Simulation summary

transition state 1 in the aqueous-phase Mo–O scission of the MoO3 model cluster MoO2(OH)-OMoO2OH by HF (6 further explicit waters, etchant at 1 mol/L, a path on which the metal first binds the new group; at this point: Mo-F forms and H transfer) was studied in ωB97M-V/SMD//B3LYP-D4, where its Mo–O(leaving group) Wiberg bond index equals 0.81, its intrinsic atomic orbital partial charge on the central molybdenum atom equals 1.89 e, its charge of the departing O atom in the intrinsic atomic orbital basis equals -0.80 e and its Wiberg bond order of the Mo–F bond being formed equals 0.07.